According to GLLB-SC, half-Heusler HfPtGe (+0.8% (111) biaxial strain) has a calculated smallest direct gap of 1.418 eV.
At the r2SCAN+D3(BJ) level, FrAu2CuS2 in C2/m shows a calculated smallest direct gap of 2.021 eV.
At the r2SCAN+rVV10 level, Pb3Sn2Se2Te3 in #44 shows a calculated smallest direct gap of 0.208 eV.
According to rMS-RPBEl, In2BP3 in #44 has a calculated smallest direct gap of 0.879 eV.
According to PBEsol, wurtzite CdSe (-2.25% [11-20] uniaxial strain) has a calculated smallest direct gap of 0.462 eV. When unstrained CdSe (hexagonal, P63mc) is measured, the band gap is 1.7 eV.
At the r2SCAN+rVV10 level, BaBi2Al2O7 in #155 (-0.75% (0001) biaxial strain) shows a calculated smallest direct gap of 3.961 eV.
According to HSE06, Hf2NbV5S12 in P1 has a calculated smallest direct gap of 1.394 eV.
At the LDA level, AlInO2 in #107 (+1% [110] uniaxial strain) shows a calculated smallest direct gap of 2.278 eV.
At the B1WC level, Cd2SiO4 in #122 (keeping the Zn2SiO4 lattice) shows a calculated smallest direct gap of 3.205 eV.
According to rSCAN, AlBP2 in #156 (at p = 3 GPa) has a calculated smallest direct gap of 1.651 eV.
According to r²SCAN, CsLiZnSe2 in #119 (keeping the CsLiZnS2 lattice) has a calculated smallest direct gap of 2.915 eV.
At the PBEsol level, Al7P5As2 in #160 shows a calculated smallest direct gap of 2.084 eV.
According to LDA, Ca4TeSF4 in #12 (keeping the Ca4SeSF4 lattice) has a calculated smallest direct gap of 1.971 eV.
According to HSE06, RbAuF6 in #166 has a calculated smallest direct gap of 4.683 eV, a mh* (harmonic average over directions) of 4.553 m₀, a GH of 5.58 GPa, a Young's modulus (Voigt–Reuss–Hill average) of 14.63 GPa, a second-order elastic constant C11 of 21.82 GPa and a second-order elastic constant C12 of 10.18 GPa.
According to HSE06, Li2HgBr4 in #121 has a calculated smallest direct gap of 3.484 eV.
According to r2SCAN+D4, InGa3PAs3 in #38 has a calculated smallest direct gap of 0.569 eV.
According to HSE06, CdHgS2 in #26 has a calculated smallest direct gap of 1.283 eV.
According to HSE06, Pb3HgS2Se2 in #160 has a calculated smallest direct gap of 1.183 eV.
According to AM05, Sr2AlNbO6 in #87 (+2.4% [110] uniaxial strain) has a calculated smallest direct gap of 2.971 eV.
According to HISS, Sn2PtS6 in #164 has a calculated smallest direct gap of 2.730 eV.
According to HSE06, Al2PSb in #160 (+0.75% [0001] uniaxial strain) has a calculated smallest direct gap of 1.242 eV, a total energy per atom referenced to zero strain of 0.550 meV/atom and a uniaxial stress (tension positive) of 0.951 GPa.
At the HSE06 level, In2Ga3P5 in #160 shows a calculated smallest direct gap of 1.635 eV and a mh* (harmonic average over directions) of 0.257 m₀. Experiment gives Ga0.6In0.4P (alloy, F-43m) a band gap of 1.85 eV (approximate, 30-35 nm film made by In ion implantation into GaP(111) and annealing).
According to TASK, Tl3VO4 in #44 (uniaxial ε_[100] = +1.5%, ε⊥ = 0) has a calculated smallest direct gap of 3.556 eV.
According to PBEsol, BeMg2ZnSeTe3 in #38 has a calculated smallest direct gap of 1.245 eV.